| Compound | Space group | Case | Theory | Remark | Result |
|---|---|---|---|---|---|
| M'-YTaO4 | P2/c | +2% biaxial strain in the (100) plane | PET-MAD-S 1.6 (machine-learned potential) | - | strain energy Es 7.795 meV atom⁻¹; mean in-plane stress (negative in compression) 4.956 GPa |
| ordered Si2.5Ge0.5N4 | Cc, #9 | +2% biaxial (001) strain at constant perpendicular cell length | GGA-PBEsol | doubtful | hole effective mass (harmonic mean over directions) 1.348 m_0 |